Calculated properties

According to ωB97X-D3(BJ), gaseous ZnMe(tBu) (name: (tert-butyl)(methyl)zinc) has a shortest center-to-ligand Zn-C distance of 1.945 Å, a maximum Zn–C distance (central atom to ligand) of 1.971 Å and an angle C-Zn-C of 180 °.

According to ωB97X-D3(BJ), gaseous ZnMe2(NH3)⁺ (doublet, cation of: amminedimethylzinc) has a shortest center-to-ligand Zn-C distance of 1.954 Å, a maximum Zn–C distance (central atom to ligand) of 2.232 Å, a R_Zn–N of 2.044 Å, an angle C-Zn-C of 104 °, a smallest C–Zn–N bond angle of 106 ° and a largest carbon–zinc–nitrogen bond angle of 150 °.

According to ωB97X-D3(BJ), gaseous ZnEt(tBu)⁻ (doublet, anion of: (tert-butyl)(ethyl)zinc) (remark: the ion is at best metastable) has a shortest center-to-ligand Zn-C distance of 2.035 Å, a maximum Zn–C distance (central atom to ligand) of 2.060 Å and an angle C-Zn-C of 126 °.

At the ωB97X-D3(BJ) level, gaseous ZnEt2(NMe3)⁺ (doublet, cation of: diethyl(trimethylamine)zinc) shows a shortest center-to-ligand Zn-C distance of 1.964 Å, a maximum Zn–C distance (central atom to ligand) of 2.268 Å, a R_Zn–N of 2.028 Å, an angle C-Zn-C of 107 °, a smallest C–Zn–N bond angle of 106 ° and a largest carbon–zinc–nitrogen bond angle of 146 °.